a (110)-oriented wurtz-stannite AgCd2GaS4 surface was studied in the study of adsorption in HSE06 (starting from r²SCAN's structures), where its ΔE_ads(CO) at the HSE06 level equals -0.24 eV.
Li4Ti7O16 [Pnnm, #58] was studied in r²SCAN+U, where its shear modulus μ equals 58 GPa and its elastic modulus equals 144 GPa.
Ag incorporated on the Al sublattice in B3 AlP was studied in the study of a defect (r²SCAN, against HSE06's band edges, with one trapped carrier's self-interaction removed), where its defect formation enthalpy at mid-gap EF under the growth conditions most favourable to the defect equals 2.00 eV.
Within r²SCAN, Ce2Pd9Sb3 [Cmcm, #63] is found to have a total magnetic moment per atom of 0.00 μB/atom.
Within HSE, Nd3BiO6 [R-3, #148] (remark: 4f levels left out) is found to have a calculated direct band gap of 3.86 eV and a calculated SOC-corrected band gap of 3.50 eV.
a (11-20)-oriented Zn2In2O5 surface [R3m, #160] was studied in r²SCAN, where its VBM depth below vacuum equals 5.86 eV.
Within r²SCAN, orthorhombic perovskite SrPbO3 is found to have a crystallographic density Dx of 7.71 g cm⁻³, a formation energy ΔEcp relative to the most competing phases of -23 meV/atom and an E_coh of 4.56 eV/atom. In experiments on SrPbO3 (Pnma), the density is 7.79 g/cm³ (orthorhombic distorted perovskite).
Within r²SCAN+rVV10, Ag3MnF7 [Cm, #8] is found to have a volume of 13.3 Å^3/atom.
Within the study of a defect (r²SCAN+rVV10, against HSE06's band edges), Mg at an interstitial site in Cu2SiTe3 [Cc, #9] is found to have a defect formation enthalpy at mid-gap EF under the growth conditions most favourable to the defect of 2.44 eV and an interstitial formation energy at mid-gap (elemental reference) of 0.53 eV.
Within r²SCAN, a (001)-oriented MgHfSb surface [I4/mmm, #139] is found to have a surface formation energy of 0.55 J/m2.
Within r²SCAN+rVV10, LiSiF5 [P-1] is found to have a compression modulus of 50 GPa.
Sn on Te's site in CuZn2GaTe4 [I-42m] was studied in r²SCAN, against HSE06's band edges, where its defect acceptor level above the valence band edge equals 0.62 eV and its depth of the defect's deepest level from the nearer band edge equals 0.62 eV.
The (101) surface of MgSi [P21/m] was studied in r²SCAN, where its surface formation energy equals 0.77 J/m2.
Within r²SCAN, a (20-1)-oriented La2IrZn3 surface [Cm, #8] (remark: on the LaZn side of (20−1), C next to La, H to Ir and La) is found to have a kinetic barrier to dissociation of surface-bound CH4 with the r2SCAN meta-GGA of 0.86 eV, an Ea(CH4(g) dissociative adsorption, r2SCAN) of 0.71 eV, a DFT-r2SCAN energy of side-by-side CH4 dissociation products of -0.01 eV and a r2SCAN transition-state energy for CH4 dissociation of 0.71 eV.
Within r²SCAN+U, Li4NiFe3(PO4)4 [Pm, #6] is found to have a calculated direct band gap of 2.58 eV.
Within HSE, Cu2CdSiTeS3 [Cm, #8] is found to have a calculated E_gap of 1.74 eV.
TaTe3 [Cmcm, #63] was studied in r²SCAN+D4, where its exfoliation energy excluding the vdW contribution equals 9.4 meV/Å^2.
Within r²SCAN, PdZr23N12 [Pmm2] (no spin) is found to have a calculated E_gap of 0.00 eV.
CaSnGeO5 [P-1, #2] was studied in HSE, where its ΔHf equals -2.15 eV/atom.
Dy4SeS3 [P63/mmc, #194] was studied in r²SCAN, where its relative area of the {0001} form in the equilibrium morphology equals 4.9 %.
wolframite-type MnMoO4 was studied in a search for hops corrected in HSE06 (with a learned potential, which alone relaxed some or all structures) (remark: here with no correction for the supercell's size), where its 3D migration barrier of interstitial H (HSE06) equals 0.933 eV.
Within r²SCAN, BaSeF6 [R-3m, #166] is found to have a volume of 14.9 Å^3/atom.
Ta5Te2 [I4/mmm, #139] was studied in rev-vdW-DF2, where its total magnetic moment per atom equals 0.00 μB/atom.
Within r²SCAN+D4, a neutral missing Se atom in δ-GaSe [P63mc, #186] is found to have a total magnetic moment change ΔM upon vacancy formation of 0.00 Bohr magnetons.